First-principles data

r2SCAN + a Boltzmann size-effect model gives NbRh₃ [P6₃/mmc, #194] ((101̄0) surface orientation, in-plane transport direction orthogonal to [0001], no grain boundaries, purely diffuse surface scattering) (remark: not checked against measurements; its bulk resistivity comes from a calculation that missed its lab check) a ρ_film (5 nm, 295 K) of 21.6 uOhm cm, a ρ_film (10 nm, 295 K) of 16.5 uOhm cm and a ρ_film (20 nm, 295 K) of 13.8 uOhm cm.
r2SCAN+rVV10 gives a missing O atom at the (010) 180° domain wall of ferroelectric orthorhombic HfO₂ (space group Pca2₁) (4-coordinate O site, defect at (0.25, 0.25, 0.25) of the nonpolar prototype cell, charge state +2, one per 53 Å² of a Pbca-type wall that reverses the tetragonal pattern, keeps polar-layer registry and moves with O crossing the cation plane) (remark: not checked against measurements) a domain-wall motion barrier without the defect, for the same wall area of 0.826 eV.
r2SCAN+rVV10 gives one NO molecule in Si₄O₅N₂ glass (bottleneck of one simulation cell, ring of 7 Si + 3 N + 4 O, centred 2.13 Å from the closest atom of the pristine glass, closest contact N···O 2.39 Å) (remark: a learned potential made the glass; the search can miss sites where the gas takes an electron or reacts) a diffusion jump length λ of 3.1 angstrom, a largest net host-atom displacement for the hop across the barrier of 0.6 angstrom, an Em of that single hop from its higher-energy site (coarser settings) of 0.13 eV and a migration energy Em for that individual jump from its deeper side, computed with coarser settings of 1.40 eV.
r2SCAN predicts that atomic Pd(ads) on the Pd-terminated (101̄1) plane of Fe₂P-type Pd₂Si (unreconstructed surface, lowest-energy termination) (remark: this method missed its lab check on pure metals' adatoms; the crystal distorts easily, so it may depend on the cell; the path runs obliquely to this direction) has a migration energy along [010] of 1.01 eV, a ΔEf + ΔEm for diffusive transport along [010], stoichiometric crystal at 300 °C of 1.17 eV, a migration energy Em for motion across [010] of 1.01 eV and an activation energy for diffusion perpendicular to [010] (formation + migration), stoichiometric crystal at 300 °C of 1.17 eV.
PBE0-D3(BJ)//ωB97X-D3(BJ) predicts that the gas-phase protolysis Ni(CH2CHCH2)Cp + HCl → Ni(CH2CHCH2)Cl + CpH (remark: the same calculation in ωB97M-V missed its lab check on transition metals' reaction enthalpies) has a heat of reaction ΔH at 298 K of 44.2 kJ mol⁻¹.
rev-vdW-DF2//r2SCAN+rVV10 gives the reaction Sc* + 3 F* + NH3(g) → Sc vacancy + ScF3(NH3)(g) at a top Sc atom (originally bonded to 5 F) on ScF3(100) at its fivefold site (1.62 nm² cell) (remark: not checked against measurements; the vacancy's form may be peculiar to r2SCAN+rVV10) a total reaction energy per atom removed of 3.62 eV.
PBE0-D3(BJ)/SMD//B3LYP-D4 predicts that aqueous Sn-O scission with OH⁻ as the etching species (Sn(OH)₃-OSn(OH)₃ cluster for SnO₂) (with 4 extra water molecules treated explicitly, 1 mol L⁻¹ etchant, via hydrolysis) (remark: this method missed its lab check; includes the metal's uptake of water; the metal may hold too few waters; forms with a further bridge, which can be much lower, were left out) has a ΔG of the reactant complex vs. separated reactants (25 °C) of -113.3 kJ mol⁻¹, a relative Gibbs free energy of the Sn–O cleavage TS at 25 °C (separated reactants = 0) of -73.3 kJ mol⁻¹ and a ΔG(separated reactants → product complex) at 25 °C of -88.2 kJ mol⁻¹.
optB88-vdW//rev-vdW-DF2 gives SiH₃/W(110) (in-plane cell area 1.14 nm²) a ΔEf per adsorbate at 0.9 nm^-2 vs. SiH₄(g) and H₂(g), mean of -2.13 eV, a ΔEf per adsorbate at 3.5 nm^-2 vs. SiH₄(g) and H₂(g), mean of -2.30 eV and a ΔEf per adsorbate at 4.4 nm^-2 vs. SiH₄(g) and H₂(g), mean of -2.22 eV.
r2SCAN ΔSCF predicts that an O atom (of a hydroxyl; neighbours In at 2.10 Å (which has 6 O), Zn at 2.15 Å (5 O), In at 2.38 Å (5 O); H at 1.003 Å; 1.0 Å from the defect) at an O vacancy holding two H (charge +2; as one H on metal and a hydroxyl; the missing O was bonded to 2 In and 2 Zn; nearest metals In at 2.2 Å, In at 2.6 Å, Zn at 2.7 Å, Zn at 3.0 Å and In at 3.8 Å) in In-Ga-Zn oxide (amorphous, 2:1:2 metal atomic ratio) (remark: a learned potential made the glass; the structure isn't a minimum in HSE06; without the cell's charged background, about 0.2 eV higher per unit of positive charge) has a ΔEB(O 1s) with respect to the pristine-film O average of 1.04 eV.
HSE06 on r2SCAN geometries gives In-site-doped InAs (F-43m) with 5.6×10²⁰ Sn atoms per cm³ (3.12% of that sublattice) (non-SOC calculation, ordered array of charge-neutral dopants, undoped r2SCAN+rVV10 cell parameters) (remark: not checked against measurements; the Fermi level is uncertain; the sampled k-points may miss some valleys) a Fermi level position with respect to the conduction band edge (EF − Ec) of 1.362 eV.
PBE0-D3(BJ)//ωB97X-D3(BJ) gives the gas-phase dissociation TiCl3(StBu) → TiCl2(StBu) + Cl (remark: not checked against measurements) a ΔE_diss(0 K) of 3.89 eV.
PBEsol gives t-ZrO₂:Al (P42/nmc) with 18.8% Al on the cation sublattice and 4.69% charge-compensating V_O on the O sublattice (fully relaxed Zr₂₆Al₆O₆₁ supercell, one special quasi-random structure) (remark: the same calculation in r2SCAN+rVV10 missed its lab check; the tetragonal cell is distorted, and is tetragonal only on average) a mean static dielectric constant at fixed strain of 27.2, a lowest principal clamped static permittivity ε^S of 21.8, an intermediate principal value of the clamped static dielectric tensor of 28.2 and a maximum principal static dielectric constant, strain-clamped of 31.5.
LDA predicts that wurtzite Al₀.₆₇Sc₀.₃₃N alloyed with Gd at 4.17% of the cation sites (fully relaxed Al₃₀Sc₁₆Gd₂N₄₈ supercell, one special quasi-random structure) (remark: not checked against measurements) has a cell parameter a of 3.280 angstrom and a c-axis lattice constant of 4.926 angstrom.
RPBE on rescaled PBEsol geometries predicts that a substrate-free layer, 4.99 nm thick, parallel to the (110) plane of cobalt monoaluminide [Pm3̄m, #221] (25 monolayers, 300 K, transport along [001]) (remark: not checked against measurements) has a ballistic conductance per width G/W at -0.2 eV relative to the Fermi level of 28.6 G₀/nm, a ballistic conductance per width G/W at -0.1 eV relative to the Fermi level of 29.1 G₀/nm, a ballistic conductance per width G/W at +0.1 eV relative to the Fermi level of 39.2 G₀/nm and a ballistic conductance per width G/W at +0.2 eV relative to the Fermi level of 53.5 G₀/nm.
RPBE//rev-vdW-DF2 predicts that dissociation of adsorbed SiBrI₃ into SiBrI₂* and I* on Si-terminated t-WSi₂(112) (tetragonal) has an Ea,app (from the gas-phase reactant) of -0.78 eV.
HSE06-D3(BJ)//r2SCAN+rVV10 gives Mo(CO)6 adsorbed on Cu₂O(100) with 5.6 bridging OH per 100 Å² (model for the native oxide on copper) (A = 1.43 nm² per cell) (remark: not checked against measurements) a ΔE_ads for the molecularly adsorbed state (negative = stable) of -0.67 eV.